Simulation summary

Calculations on Cu<sub>6</sub>F<sub>11</sub>MgO (P1) with r2SCAN+U yield an average Bader charge of Cu of 1.28 e, an average Bader charge of Mg of 1.79 e, an average Bader charge of O of -1.08 e and an average Bader charge of F of -0.77 e.

Calculations on La<sub>3</sub>O<sub>6</sub>Sn (R-3) with r²SCAN yield a VB1–VB2 splitting of 1.57 eV.

Calculations on HgCdS2 (R3m) with r2SCAN+rVV10 yield a m<sub>h</sub>* (ab plane) of 0.62 m_0 and a hole effective mass along c of 1.4 m_0.

With r2SCAN+rVV10, we obtain for C<sub>5</sub>H<sub>9</sub>NO<sub>2</sub> (P2<sub>1</sub>2<sub>1</sub>2<sub>1</sub>) an average Bader charge of C of 0.46 e, an average Bader charge of H of 0.15 e, an average Bader charge of O of -1.28 e and an average Bader charge of N of -1.12 e.

With r²SCAN, we obtain for Ni4GaAl3 (P4/mmm) a cell volume per atom of 12 Å³ per atom.

With r²SCAN, we obtain for YCmO4 (R-3m) a mean Y Bader volume of 12.1 Å3, an average Bader volume of Cm of 14.1 Å3 and a mean O Bader volume of 12.8 Å3.

With r2SCAN+rVV10, we obtain for AlCsSe<sub>2</sub> (C2/c) an E<sub>form</sub> of -1.4 eV atom⁻¹.

Calculations on Rh<sub>9</sub>Si<sub>5</sub>Y<sub>4</sub> (R-3m) with r²SCAN yield an absorptive part of the interband relative permittivity at 0.5 eV of 107, an absorptive part of the interband relative permittivity at 0.75 eV of 55, an absorptive part of the interband relative permittivity at 1 eV of 34, an absorptive part of the interband relative permittivity at 1.25 eV of 26, an absorptive part of the interband relative permittivity at 1.5 eV of 24 and an absorptive part of the interband relative permittivity at 2 eV of 21.

Calculations on Cl<sub>6</sub>CoCsLa (C2) with r2SCAN+U+rVV10 yield an EFG tensor eigenvalue V<sub>zz</sub> for Cs of -5.24 ×10²¹ V/m², a Cs quadrupolar asymmetry parameter η<sub>Q</sub> of 0.04, a Cs NQCC (absolute value) of 0.435 MHz, a maximum cesium nuclear quadrupole resonance (NQR) frequency of 0.093 MHz, an EFG tensor eigenvalue V<sub>zz</sub> for La of 5.84 ×10²¹ V/m² and a La quadrupolar asymmetry parameter η<sub>Q</sub> of 0.25.

Calculations on BaK<sub>2</sub>O<sub>6</sub>Pu (P2<sub>1</sub>/c) with r²SCAN yield a total magnetic moment per atom of 0.0 Bohr magnetons per atom.

Calculations on F<sub>12</sub>Ga<sub>3</sub>Rb<sub>2</sub>Tl (R-3m) with r²SCAN yield a rubidium 4p occupation number per atom of 6.0, an occupied Rb 4p band center relative to the valence band maximum of -8.49 eV, a thallium 6s occupation number per atom of 1.8, an occupied Tl 6s band center relative to the valence band maximum of -1.46 eV, a thallium 6p occupation number per atom of 0.4 and an occupied Tl 6p band center relative to the valence band maximum of -3.20 eV.

With r²SCAN, we obtain for AlTaY (P4/nmm) a nearest-neighbour Ta–Al distance of 2.81 Å and a nearest-neighbour Y–Al distance of 3.01 Å.